DFT results

1. AlGaAs2(100) surface [#115], 10.2 Å film: PBE ionization potential (IP) 5.12 eV
2. In3Ga3As2P3Sb [Pm]: PBE cell volume per atom 26.1 Å^3/atom
3. Mg2AsI(11-20) surface [#160], 8.8 Å film: HSE06 calculated bandgap 2.00 eV
4. Ga3AlN2P2(010) surface [#8], 8.8 Å film: HSE06@PBE calculated smallest direct gap 2.451 eV
5. Be4NiSi [#216], neutral Be-on-Ni antisite (BeNi), 24-atom cell: PBEsol mean outward displacement of first-shell atoms from the defect site 0.008 Å, largest host-atom relaxation distance 0.052 Å
6. TiVO4(010) surface [#65], 13.0 Å film: MACE-MPA-0 (machine-learned potential) E_surf 0.33 J/m²
7. rock salt PbSe(001) surface [#225], 12.2 Å film: HSE06@PBE ionization potential (IP) 4.63 eV
8. Al5P2As3 [I-4m2], (100) surface, 4.0 Å film: PBEsol calculated smallest direct gap 1.967 eV
9. In2PAs(11-20) surface [#160], 8.6 Å film: PBE+D3(BJ) ionization potential (IP) 4.93 eV
10. Pt3PdSi4 [#6], neutral Pd-on-Si antisite (PdSi) (site 3 of 4), 32-atom cell: r2SCAN mean outward displacement of first-shell atoms from the defect site 0.068 Å, largest host-atom relaxation distance 0.312 Å
11. chalcopyrite AgAlS2 [#122]: mBJ calculated largest Eg near the Fermi energy 3.043 eV, calculated occupied-unoccupied gap 3.043 eV [observed: band gap 3.13 eV (chalcopyrite)]
12. In4PN3 [#215]: PBE highest phonon frequency at q = 0 for the cell used in the calculation 467.3 cm-1, energy relative to the composition-weighted average of InP and InN in their F-43m forms 120.0 meV/atom
13. B3 AlAs(110) surface, 10.1 Å film: BLYP ionization potential (IP) 5.11 eV [observed: AlAs (F-43m): ionisation energy 6 eV]
14. GaSb-I, substitutional In on the Ga site (InGa), 1 in 16: r2SCAN energy of substitution 0.10 eV
15. HfNbW2C3(11-20) surface [#160], 7.9 Å film: r2SCAN work function 3.66 eV
16. Ru2Ni(11-20) surface [#164], 5.3 Å film: PBE average DOS within approximately ±0.2 eV of the Fermi level 1.442 states/eV per atom